Computed values

PBEsol on HSE06 geometries run on 3C-SiC (space group F-43m), Fe on Si's site, 3C polytype, charge 0, spin 2, about C3v symmetry, nucleus: C with 3 Si at 1.86 to 1.89 Å and 1 Fe at 1.97 Å, 1.97 Å from the atom with the most spin, mean of 3 alike (remark: may be spin-contaminated) finished: A_iso(¹³C) = 0.75 MHz, ¹³C anisotropic hyperfine parameter b (A∥ = a + 2b) = 2.95 MHz, Voronoi atomic spin population ρ = 0.145 electrons
HSE06 run on C (space group Fd-3m), Si on C's site next to a vacancy of C, charge -1, spin 1/2, about C2h symmetry, nucleus: C with 4 C at 1.53 to 1.55 Å, 2.46 Å from the atom with the most spin, mean of 4 alike finished: A_iso(¹³C) = 7.98 MHz, ¹³C anisotropic hyperfine parameter b (A∥ = a + 2b) = 2.09 MHz, Voronoi atomic spin population ρ = 0.014 electrons, s-orbital spin population in the atom's PAW sphere = 0.001 electrons, integrated p spin density inside the atomic PAW sphere = 0.011 electrons